{"compound": "amorphous In-Ga-O with In:Ga = 3:1", "system": "14 O atoms (those within 4 Å of the defect) at an O vacancy holding two H (charge 0; as two H on metals; the missing O was bonded to 4 In; nearest metals In at 2.2 Å, In at 2.2 Å, In at 2.2 Å, In at 2.4 Å and In at 3.7 Å)", "method": "DFT (r2SCAN)", "remark": "not checked against measurements; a learned potential made the glass", "mean O 1s binding energy shift in the initial-state approximation, relative to the same atoms without the defect [eV]": -0.02}
{"compound": "bare Cu(100)", "system": "N atom (bonded to 2 H, and to 2 Cu of the surface) of intact adsorbed NH2, coverage 0.99 per nm²", "method": "RPBE ΔSCF on r2SCAN+rVV10 geometries", "N 1s core-level binding energy relative to EF (calibrated against one experimental peak) [eV]": 397.61}
{"compound": "missing oxygen atom near the interface of o-HfO2(100) on a-Al2O3", "system": "2.1 Å into the orthorhombic HfO2 from interface 2, at a site bonded to 3 Hf, Fermi level at the VBM of orthorhombic HfO2, against O2 molecules", "method": "hybrid DFT (HSE06)", "remark": "one site in one model; not checked against measurements", "E^f (q = +2) [eV]": -1.29, "E^f (q = +1) [eV]": 2.35, "E^f (q = 0) [eV]": 6.29, "E^f (q = -1) [eV]": 11.68, "E^f (q = -2) [eV]": 16.81}
{"compound": "amorphous 1:4:1 indium-gallium-zinc oxide", "system": "Ga atom (bonded to 4 O; 4.00 Å from the defect) at an O vacancy with one H 2.5 Å away (charge +1; as H on metal; the missing O was bonded to 3 Ga; the metals nearest to the vacant site are Ga at 1.8 Å, Ga at 2.2 Å, Ga at 2.3 Å, Zn at 2.8 Å and Ga at 3.1 Å)", "method": "DFT (r2SCAN)", "remark": "not checked against measurements; a learned potential made the glass; without the cell's charged background, about 0.2 eV higher per unit of positive charge; with the core hole its sign may differ", "initial-state contribution to the Ga 1s binding energy shift from the average over Ga atoms in the defect-free film [eV]": 0.25, "Ga 1s BE shift (initial state only, same atom, defective minus pristine) [eV]": -0.21}
{"compound": "amorphous 3:2:1 indium-gallium-zinc oxide", "system": "Zn atom (bonded to 4 O at 1.87 to 2.03 Å), defect-free, quenched sample 5", "method": "r2SCAN with semicore states", "remark": "such values missed their lab check; a learned potential made the glass", "C_Q(⁶⁷Zn) [MHz]": 22.1}
{"compound": "GaN(1-100) with an overlayer of SiO2", "system": "O vacancy (charge 0; 5.5 Å into the amorphous SiO2 from the interface; nearest its centre are Si at 1.3 Å, Si at 1.4 Å and O at 2.2 Å) in a stack", "method": "PBEsol on HSE06 geometries", "remark": "atoms' shifts narrowly missed their lab check; one small model of the interface", "defect-induced Si 2p core-level binding energy shift (initial-state approximation, mean of 2 atoms at 4.0 Å from the defect centre) [eV]": 0.03, "initial-state shift in the 2p binding energy of one silicon atom caused by the defect centered 4.1 Å away [eV]": 0.13}
{"compound": "amorphous In-Zn-O with In:Zn = 1:1", "system": "In atom (bonded to 5 O and 1 H; to 6 O without the defect; 1.95 Å from the defect) at an O vacancy holding two H (charge 0; as two H on metals; the missing O was bonded to 3 In; nearest metals In at 1.9 Å, In at 2.3 Å, In at 2.4 Å, Zn at 3.2 Å and Zn at 3.3 Å)", "method": "LAK on r2SCAN geometries", "remark": "such values missed their lab check, which had only other elements; a learned potential made the glass; includes a lasting rearrangement of the glass", "C_Q (e²qQ/h) of ¹¹⁵In [MHz]": 96}
{"compound": "fluorinated monoclinic HfO2(001), with 7.6 bridging F per nm²", "system": "surface Hf atom (bonded to 4 O and 2 F, and to N of the adsorbate; 1.1 Å below the adsorbate-free surface's top heavy atom) beside intact adsorbed N2, coverage 0.95 per nm²", "method": "r2SCAN+rVV10", "remark": "one of several forms of this termination; the surface is metastable, as it has a lower form", "length of the shortest hafnium–oxygen bond [Å]": 1.93, "largest bonded Hf–O distance [Å]": 2.19, "length of the shortest hafnium–fluorine bond [Å]": 2.09, "largest bonded Hf–F distance [Å]": 2.15, "substrate–adsorbate bond distance d(Hf–N) [Å]": 2.54}
{"compound": "OH-terminated α-cristobalite SiO2(101) with 4.9 single Si-OH groups per nm²", "system": "band of the bend of OH bonded to Hf (the higher in wavenumber of 2 such; one mode per cell) at the reacting site before the step O-HfCl(OH)2* + H2O → O-Hf(OH)3* + HCl (earlier: HfCl4 binds at O-H and loses Cl as HCl, then H2O replaces the grafted group's Cl with OH, releasing HCl (twice)), 1.6 nm² cell", "method": "rev-vdW-DF2", "remark": "not checked against measurements; less sure, as it couples to atoms that were held", "surface-normal component of the infrared intensity per cell [km/mol]": 3.4}
{"compound": "HfH(cyclo[CCHCHCHCH])Cp(NH)Cl adsorbed on Hf/N-terminated HfN(100)", "method": "r2SCAN+rVV10//rev-vdW-DF2", "remark": "the same calculation in rev-vdW-DF2 missed its lab check; some starts fell apart, so it may be short-lived", "reaction energy of formation from solid hafnium and the gases CH4, HCl, NH3 and H2 [eV]": 3.88}
{"compound": "orthorhombic iridium monosilicide", "space_group": "Pnma, #62", "system": "Au(Si), rich limits set by the pure elements or spontaneous vacancies, ignoring other compounds", "method": "optB86b-vdW on r2SCAN geometries", "remark": "not checked against measurements", "dissolution energy of Au from bulk Au (Ir-rich) [eV]": 1.91, "dissolution energy of Au from bulk Au (Si-rich) [eV]": 3.20}
{"compound": "monoclinic zirconia", "system": "nearest-neighbor Sr(Zr)–C(O) pair, charge -1, spin 1/2, on the O site with 3 Zr at a mean 2.09 Å, about C1 symmetry, nucleus: Zr with 6 O at 2.04 to 2.32 Å and 1 C at 2.27 Å, 2.27 Å from the atom with the most spin", "method": "DD-PBE0 on HSE06 geometries", "spin density integrated over the atom's Voronoi cell [electrons]": 0.015}
{"compound": "amorphous Ga-Zn-O with Ga:Zn = 2:1", "system": "O atom (bonded to 2 Ga and 1 Zn at 1.82 to 1.99 Å) (the higher in coupling of 2 such), defect-free, quenched sample 6", "method": "LAK on r2SCAN geometries", "remark": "such values missed their lab check; a learned potential made the glass", "¹⁷O NMR quadrupolar coupling parameter C_Q [MHz]": 5.21}
{"compound": "wurtzite gallium nitride", "space_group": "P6_3mc, #186", "system": "nearest-neighbor Mn(Ga)–Al(Ga) pair, charge 0, spin 2, about Cs symmetry, nucleus: Ga with 4 N at 1.94 to 1.97 Å, 3.15 Å from the atom with the most spin, mean of 2 alike", "method": "r2SCAN on HSE06 geometries", "remark": "the isotropic part lacks core polarization; in a test radical the isotropic part was over 25% off the all-electron value", "gallium-69 contact hyperfine constant [MHz]": 13.9, "dipolar hyperfine coupling T(⁶⁹Ga) (A∥ = A_iso + 2T) [MHz]": 0.73}
{"compound": "cubic scandium trialuminide", "space_group": "Pm-3m, #221", "system": "L12 structure, in uniaxial strain normal to (111), lateral lattice held", "method": "DFT (r2SCAN)", "longitudinal stiffness coefficient in the linear elastic regime [GPa]": 211}
{"compound": "tetragonal (P42/nmc) Hf0.75Zr0.25O2 with Al on 6.25% of the cation sites and compensating vacancies on 1.56% of the O sites", "system": "stress-free, one quasi-random Hf23Zr7Al2O63 cell", "method": "r2SCAN+rVV10", "remark": "the tetragonal cell is distorted, and is tetragonal only on average", "O effective coordination number": 3.1, "mean interatomic distance from O to its bonded neighbors [Å]": 2.104}
{"compound": "tetragonal ordered Ga0.5Al0.5Sb", "space_group": "P-4m2, #115", "system": "C(i), an ordered alloy", "method": "r2SCAN+rVV10", "d_min(C–Al), q = 0 [Å]": 1.93, "d_min(C–Ga), q = -1 [Å]": 2.00, "d_min(C–Ga), q = -2 [Å]": 1.97}
{"compound": "reaction of ReF6 with HCOOH to form Re(HCOO)F5 and HF in the gas phase", "method": "ωB97X-D3(BJ)", "entropy of the doublet transition state relative to the separated reactants at 298 K and 1 bar [J/(mol K)]": -176.9, "ZPE(TS) − ΣZPE(isolated reactants) for the doublet path [kJ/mol]": 5.6}
{"compound": "C", "space_group": "Fd-3m", "system": "Re on C's site, charge 0, spin 1/2, about D2d symmetry, nucleus: C with 4 C at 1.54 to 1.56 Å, 2.97 Å from the atom with the most spin, mean of 4 alike", "method": "r2SCAN on HSE06 geometries", "spin density integrated over the atom's Voronoi cell [electrons]": 0.002}
{"compound": "single tantalum atom in place of Ti in the top plane of the Si/Ti-terminated C54 TiSi2 (131) surface", "system": "axes a < b < c", "method": "rev-vdW-DF2", "remark": "this method missed its lab check on pure metals", "substitution energy of Ta for Ti relative to bulk Ta and bulk Ti [eV]": 0.87, "segregation energy E_seg with respect to the same type of site at a depth of 4.6 Å (negative if this site is favoured) [eV]": 0.64}
{"compound": "tetragonal titanium aluminide", "space_group": "P4/mmm, #123", "system": "self-supporting film (orientation (111), thickness 1.85 nm), indices of the four-atom cell, 8 atomic layers, 300 K, current along [1-10]", "method": "DFT (r2SCAN)", "remark": "not checked against measurements; a lower magnetic state may have been missed; magnetic here, unlike the bulk, perhaps spuriously; functionals differ widely on its moments", "G_ball/W [G₀/nm]": 9.91, "ballistic Landauer conductance per cross-sectional area G/A [×10¹⁵ S/m²]": 0.415, "ratio of ballistic conductance per cross-sectional area to that of the bulk": 0.493, "ratio of electrical conductivity to that of the bulk for a common constant relaxation time": 0.350, "majority-spin fraction of the ballistic conductance [%]": 39}
{"compound": "gallium- and gadolinium-codoped wurtzite AlN, with 16.7% and 16.7% of cation sites occupied, respectively", "system": "stress-free, one quasi-random Al32Ga8Gd8N48 cell, lowest unconstrained path found for polarization reversal in 48 formula units", "method": "HSE06 on r2SCAN+rVV10 geometries", "remark": "4f levels left out", "calculated band gap (at the transition state) [eV]": 3.63}
{"compound": "2H-aluminum nitride", "system": "nearest-neighbor H(i)–Ti(Al) pair, net spin 0 μB at charge +2 and 1 μB at charge +1, in a metastable form at charge +2", "method": "DFT (r2SCAN)", "remark": "one charge is never the lowest (negative U); the pair isn't bound at some charges", "mass-weighted lattice relaxation ΔQ between the +2 and +1 charge states [amu^½ Å]": 1.23, "peak atomic displacement for the +2/+1 charge-state pair [Å]": 0.11}
{"compound": "amorphous In-Ga-Zn oxide (In:Ga:Zn = 5:1:3)", "system": "Zn atom (with a share of the trapped electrons; neighbours O at 2.00, 2.02 and 2.03 Å; nearest metal Ga at 2.46 Å; 1.57 Å from the defect) at an O vacancy (charge 0; the missing O was bonded to 1 In, 1 Ga and 1 Zn; nearest metals Ga at 1.4 Å, Zn at 1.6 Å, In at 2.1 Å, Zn at 3.3 Å and Zn at 3.4 Å)", "method": "r2SCAN ΔSCF", "remark": "not checked against measurements; a learned potential made the glass", "Zn 2p chemical shift in binding energy, referenced to the average of all Zn sites in the defect-free film [eV]": 0.02}